Q: What does DFT-PBEsol give for the (101) surface of Zr4NiCu [P4/mcc] (4.0 Å film)?
A: The work function is 3.63 eV.

Q: What does r²SCAN+D3(BJ)-ATM give for LiCaBi(1 0 0) surface [Pnma] (15.4 Å thick)?
A: The electron affinity is 2.71 eV.

Q: What does hybrid DFT (HSE06) give for the (10-11) surface of Fe3AlGe [R-3m] (16.8 Å film)?
A: The density of states within about 0.2 eV of the Fermi level is 0.333 states/eV per atom, the spin polarisation near the Fermi level is -9.62 % and the largest spin moment on one atom is 2.874 μB.

Q: What does hybrid DFT (HSE06) give for a neutral Al vacancy (V_Al) in Ta2MoAlN2 [P4/nmm] (48-atom supercell)?
A: The density of states within about 0.4 eV of the Fermi level is 0.207 states/eV per atom.

Task: estimate the DFT (r2SCAN) result for AuCu2NiSn2(1 0 0) surface [C2/m] (6.5 Å thick).
Answer: work function 4.48 eV

Q: What does DFT (r2SCAN) give for Ag substituting for Ru in hcp Ru [P63/mmc] (6.25% Ag)?
A: The lattice constant a is 2.712 Å, the lattice constant c is 4.296 Å, the mean distance from the doped site to its 12 nearest neighbours is 2.728 Å and the change in volume per atom is 1.480 %.

Q: What does HISS give for a neutral F vacancy (V_F) in CsClF2 [Pnnm] (32-atom supercell) (remark: doubtful)?
A: The theoretical widest gap near the Fermi level is 4.279 eV.

Task: estimate the hybrid DFT (HSE06) result for the (10-10) surface of MoNi5 [P-62m] (11.3 Å film).
Answer: theoretical band gap 0.00 eV

Task: estimate the DFT (LDA) result for Nb2W(0 0 1) surface [I4/mmm] (9.7 Å thick).
Answer: density of states within about 0.2 eV of the Fermi level 1.345 states/eV per atom

Q: What does DFT (r2SCAN) give for an Au-for-Pt substitution (Au_Pt) (next to 8 Nb and 4 Pt) in Nb2Pt3 [C2/m] (1 out of 21)?
A: The density of states within about 0.4 eV of the Fermi level is 0.593 states/eV per atom.

Task: estimate the mBEEF result for Gd2S3-type scandium sesquioxide.
Answer: theoretical smallest direct gap 3.084 eV
Measurements on Sc2O3 (Ia-3) find a band gap of 6.0 eV (approximate).

Q: What does AM05+U give for WO3 [P-421m]?
A: The theoretical widest gap near the Fermi level is 1.177 eV and the theoretical gap between filled and empty levels is 1.177 eV.
As measured, WO3 (phase not stated) has a band gap of 2.8 eV (indirect, approximate).

Q: What does hybrid DFT (HSE06) give for CaCu4Al7Pb [C2] (two solute atoms near each other) (remark: doubtful: it includes the strain energy of another functional's geometry)?
A: The interaction energy of the pair (negative for attraction) is 0.029 eV.

Task: estimate the GAM result for Sc6Fe3Zn3B2C [C2/m].
Answer: magnetic moment 0.14 μB per atom

Task: estimate the r²SCAN+rVV10 result for a Hf-for-Ba substitution (Hf_Ba) (6-fold site) in Ba5Co5O14 [P-3m1] (1 out of 5).
Answer: net spin moment of the cell 9 μB and largest spin moment on one atom 2.742 μB

Task: estimate the PET-OMat-S (machine-learned potential) result for MgSc3Ru2Ir2Zn4 [Cm].
Answer: formation energy -0.44 eV per atom